Q: What does scalar-relativistic r2SCAN give for an isolated Ag⁰–W⁰ atom pair (lowest-energy electronic state found)?
A: The E(HOMO) at a distance of 0.4 Å is -5.01 eV, the E(HOMO) at a distance of 0.45 Å is -4.12 eV, the E(HOMO) at a distance of 0.5 Å is -3.74 eV, the E(HOMO) at a distance of 0.6 Å is -4.37 eV, the E(HOMO) at a distance of 0.7 Å is -4.36 eV and the E(HOMO) at a distance of 0.8 Å is -3.96 eV.

Q: What does scalar-relativistic r2SCAN give for an isolated Zn⁰–Ru⁰ atom pair (lowest-energy electronic state found)?
A: The E(HOMO) at a distance of 1.3 Å is -4.79 eV, the E(HOMO) at a distance of 1.4 Å is -4.32 eV, the E(HOMO) at a distance of 1.5 Å is -4.46 eV, the E(HOMO) at a distance of 1.6 Å is -4.13 eV, the E(HOMO) at a distance of 1.8 Å is -3.69 eV and the E(HOMO) at a distance of 2 Å is -3.44 eV.

Q: What does scalar-relativistic r2SCAN give for an isolated B⁰–Ni⁰ atom pair (lowest-energy electronic state found)?
A: The E(HOMO) at a distance of 0.8 Å is -3.86 eV, the E(HOMO) at a distance of 0.9 Å is -4.01 eV, the E(HOMO) at a distance of 1 Å is -4.17 eV, the E(HOMO) at a distance of 1.1 Å is -4.35 eV, the E(HOMO) at a distance of 1.2 Å is -4.51 eV and the E(HOMO) at a distance of 1.3 Å is -4.66 eV.

Q: What does scalar-relativistic r2SCAN give for an isolated H⁰–Zr⁰ atom pair (lowest-energy electronic state found)?
A: The E(HOMO) at a distance of 0.25 Å is -4.05 eV, the E(HOMO) at a distance of 0.3 Å is -4.04 eV, the E(HOMO) at a distance of 0.35 Å is -3.95 eV, the E(HOMO) at a distance of 0.4 Å is -3.79 eV, the E(HOMO) at a distance of 0.45 Å is -4.17 eV and the E(HOMO) at a distance of 0.5 Å is -3.96 eV.

Task: estimate the scalar-relativistic r2SCAN result for an isolated Rb⁰–Zr⁰ atom pair (lowest-energy electronic state found).
Answer: E(HOMO) at a distance of 2.2 Å -2.94 eV, E(HOMO) at a distance of 2.4 Å -2.89 eV, E(HOMO) at a distance of 2.6 Å -2.87 eV, E(HOMO) at a distance of 2.8 Å -2.85 eV and E(HOMO) at a distance of 3 Å -2.75 eV

Q: What does scalar-relativistic r2SCAN give for an isolated pair of neutral C and V atoms (lowest electronic state found)?
A: The E(HOMO) at a distance of 0.1 Å is -2.32 eV, the E(HOMO) at a distance of 0.125 Å is -4.64 eV, the E(HOMO) at a distance of 0.15 Å is -4.73 eV, the E(HOMO) at a distance of 0.2 Å is -4.83 eV, the E(HOMO) at a distance of 0.25 Å is -4.86 eV and the E(HOMO) at a distance of 0.3 Å is -4.42 eV.

Task: estimate the scalar-relativistic r2SCAN result for an isolated pair of neutral Nb and Au atoms (lowest electronic state found).
Answer: E(HOMO) at a distance of 0.35 Å -3.33 eV, E(HOMO) at a distance of 0.4 Å -2.35 eV, E(HOMO) at a distance of 0.45 Å -2.57 eV, E(HOMO) at a distance of 0.5 Å -3.01 eV, E(HOMO) at a distance of 0.6 Å -3.16 eV and E(HOMO) at a distance of 0.7 Å -3.55 eV

Task: estimate the scalar-relativistic r2SCAN result for a homonuclear pair of neutral argon atoms in isolation (lowest-energy electronic state found).
Answer: E(HOMO) at a distance of 0.15 Å -5.18 eV, E(HOMO) at a distance of 0.2 Å -5.01 eV, E(HOMO) at a distance of 0.25 Å -3.66 eV, E(HOMO) at a distance of 0.3 Å -2.26 eV, E(HOMO) at a distance of 0.35 Å -2.55 eV and E(HOMO) at a distance of 0.4 Å -1.30 eV

Task: estimate the scalar-relativistic r2SCAN result for an isolated Fe⁰–Mo⁰ atom pair (lowest-energy electronic state found).
Answer: E(HOMO) at a distance of 0.25 Å -4.62 eV, E(HOMO) at a distance of 0.3 Å -6.74 eV, E(HOMO) at a distance of 0.35 Å -7.44 eV, E(HOMO) at a distance of 0.4 Å -5.89 eV, E(HOMO) at a distance of 0.45 Å -4.37 eV and E(HOMO) at a distance of 0.5 Å -3.02 eV

Task: estimate the scalar-relativistic r2SCAN result for an isolated pair of neutral Ti and Se atoms (lowest electronic state found).
Answer: E(HOMO) at a distance of 1.2 Å -3.39 eV, E(HOMO) at a distance of 1.3 Å -3.08 eV, E(HOMO) at a distance of 1.4 Å -3.83 eV, E(HOMO) at a distance of 1.5 Å -3.76 eV, E(HOMO) at a distance of 1.6 Å -3.76 eV and E(HOMO) at a distance of 1.8 Å -4.11 eV

Q: What does scalar-relativistic r2SCAN give for an isolated Be⁰–Al⁰ atom pair (lowest-energy electronic state found)?
A: The E(HOMO) at a distance of 0.05 Å is -8.13 eV, the E(HOMO) at a distance of 0.07 Å is -7.82 eV, the E(HOMO) at a distance of 0.1 Å is -7.51 eV, the E(HOMO) at a distance of 0.125 Å is -7.37 eV, the E(HOMO) at a distance of 0.15 Å is -7.31 eV and the E(HOMO) at a distance of 0.2 Å is -7.23 eV.

Task: estimate the scalar-relativistic r2SCAN result for an isolated V⁰–Hg⁰ atom pair (lowest-energy electronic state found).
Answer: E(HOMO) at a distance of 1.3 Å -4.59 eV, E(HOMO) at a distance of 1.4 Å -4.20 eV, E(HOMO) at a distance of 1.5 Å -3.99 eV, E(HOMO) at a distance of 1.6 Å -3.92 eV, E(HOMO) at a distance of 1.8 Å -3.49 eV and E(HOMO) at a distance of 2 Å -3.27 eV